When Na2MnPuS4 (P2/m) is calculated with r2SCAN, the occupied S 3p band centre relative to the VBM is -2.56 eV.
When CsPbVSe4 (P21/m) is calculated with r²SCAN+rVV10, the occupied V 3d band centre relative to the VBM is -1.99 eV, the occupation n_4p per Se atom is 4.6 and the occupied Se 4p band centre relative to the VBM is -1.72 eV.
When TlRuCl6 (C2/c) is calculated with r²SCAN+rVV10, the occupied Cl 3p band centre relative to the VBM is -2.55 eV.
We ran r²SCAN+rVV10 on tetragonal Hg$_{2}$PbS$_{2}$I$_{2}$ (P4/mbm) and found that its occupied S 3p band centre relative to the VBM is -2.56 eV, its occupation n_5p per I atom is 5.5 and its occupied I 5p band centre relative to the VBM is -1.35 eV.